DFT results

At the LAK on r²SCAN geometries level, an In atom (bonded to 6 O; 3.67 Å from the defect) at an O vacancy with one H 2.3 Å away (charge -1; as H on metal; the missing O was bonded to 2 In and 2 Ga; the metals nearest to the vacant site are In at 1.8 Å, Ga at 2.2 Å, In at 2.4 Å, Ga at 2.4 Å and In at 2.8 Å) in amorphous mixed oxide of indium, gallium and zinc in the atomic proportions 3:2:1 (remark: such values missed their lab check, which had only other elements; a learned potential made the glass; metals trap two of the electrons, and in HSE06 such forms are almost never as stable as charge +1) shows a ¹¹⁵In C_Q of 120 MHz. At the LAK on r²SCAN geometries level, an In atom (bonded to 5 O; 3.56 Å from the defect) at an O vacancy holding two H (charge 0; as two H on metals; the missing O was bonded to 1 In and 2 Ga; nearest metals Ga at 2.0 Å, Ga at 2.2 Å, In at 2.7 Å, In at 3.4 Å and In at 3.6 Å) in amorphous mixed oxide of indium, gallium and zinc in the atomic proportions 3:1:1 (remark: such values missed their lab check, which had only other elements; a learned potential made the glass; the sign means little, as η is near 1) shows a ¹¹⁵In C_Q of -163 MHz. According to DFT (r2SCAN), an In atom (bonded to 6 O; 3.62 Å from the defect) at an O vacancy with one H 2.1 Å away (charge -1; as H on metal; the missing O was bonded to 3 In; the metals nearest to the vacant site are In at 1.7 Å, In at 1.8 Å, In at 2.2 Å, In at 3.6 Å and In at 3.9 Å) in amorphous In-Zn mixed oxide with a molar In-to-Zn ratio of 5:1 (remark: such values missed their lab check, which had only other elements; a learned potential made the glass; the structure isn't a minimum in HSE06; metals trap two of the electrons, and in HSE06 such forms are almost never as stable as charge +1; the sign means little, as η is near 1) has a ¹¹⁵In C_Q of -219 MHz and an EFG asymmetry parameter η of 0.93. At the DFT (r2SCAN) level, an In atom (bonded to 6 O; 3.02 Å from the defect) at interstitial H (charge -1; as a hydroxyl; nearest metals In at 2.5 Å, In at 2.6 Å, In at 2.8 Å, In at 2.8 Å and In at 3.0 Å) in a-In2O3 (remark: such values missed their lab check, which had only other elements; a learned potential made the glass; it may ionize in a larger cell; metals trap two of the electrons, and in HSE06 such forms are almost never as stable as charge +1; includes a lasting rearrangement of the glass) shows a ¹¹⁵In C_Q of -236 MHz and an EFG asymmetry parameter η of 0.44. According to HSE06 on r²SCAN geometries, an In atom (with a share of the trapped electrons; neighbours O at 2.10, 2.14 and 2.15 Å; nearest metal Zn at 2.63 Å; 2.47 Å from the defect) at interstitial H (charge -1; as a hydroxyl; nearest metals Zn at 2.4 Å, In at 2.5 Å, Zn at 2.7 Å, In at 2.8 Å and In at 3.0 Å) in amorphous In-Ga-Zn oxide (In:Ga:Zn = 4:1:1) (remark: such values missed their lab check, which had only other elements; a learned potential made the glass; it may ionize in a larger cell; metals trap two of the electrons, and in HSE06 such forms are almost never as stable as charge +1) has a ¹¹⁵In C_Q of -359 MHz and an EFG asymmetry parameter η of 0.33. According to LAK on r²SCAN geometries, an In atom (bonded to 6 O; 3.76 Å from the defect) at an O vacancy holding one H (charge +1; as H on metal; the missing O was bonded to 3 Ga; nearest metals Ga at 1.9 Å, Ga at 2.1 Å, Ga at 2.4 Å, Ga at 3.4 Å and Ga at 3.6 Å) in amorphous In-Ga mixed oxide with a molar In-to-Ga ratio of 1:5 (remark: such values missed their lab check, which had only other elements; a learned potential made the glass; includes a lasting rearrangement of the glass) has a ¹¹⁵In C_Q of -131 MHz. According to LAK on r²SCAN geometries, an In atom (bonded to 5 O and 1 H; to 5 O without the defect; 1.91 Å from the defect) at interstitial H (charge -1; as H on metal; nearest metals Zn at 1.9 Å, In at 1.9 Å, Zn at 2.2 Å, Zn at 2.5 Å and Zn at 3.2 Å) in amorphous In-Ga-Zn oxide (In:Ga:Zn = 1:1:4) (remark: such values missed their lab check, which had only other elements; a learned potential made the glass; usually not the lowest form at this charge; includes a lasting rearrangement of the glass) has a ¹¹⁵In C_Q of 284 MHz. At the DFT (r2SCAN) level, an In atom (bonded to 5 O and 1 H; to 5 O without the defect; 1.96 Å from the defect) at interstitial H (charge -1; as H on metal; nearest metals In at 2.0 Å, In at 2.0 Å, Zn at 2.6 Å, Zn at 3.0 Å and Ga at 3.2 Å) in amorphous mixed oxide of indium, gallium and zinc in the atomic proportions 5:1:3 (remark: such values missed their lab check, which had only other elements; a learned potential made the glass; usually not the lowest form at this charge) shows a ¹¹⁵In C_Q of 155 MHz and an EFG asymmetry parameter η of 0.85.